First-principles data

Calculations on an In atom (with a share of the trapped electrons; neighbours O at 2.16, 2.18 and 2.19 Å; nearest metal Ga at 3.07 Å; 2.86 Å from the defect) at interstitial H (charge -1; as a hydroxyl; nearest metals Zn at 2.4 Å, In at 2.7 Å, Zn at 2.8 Å, In at 2.9 Å and In at 2.9 Å) in a-InGaZnO₄ at a low density of 5.24 g/cm³ with HSE06 ΔSCF on r2SCAN geometries (remark: not checked against measurements; a learned potential made the glass; it may ionize in a larger cell; metals trap two of the electrons, and in HSE06 such forms are almost never as stable as charge +1; without the cell's charged background, about 0.2 eV higher per unit of positive charge) yield an In 3d core-level binding energy shift relative to the In average in the defect-free film of -1.51 eV.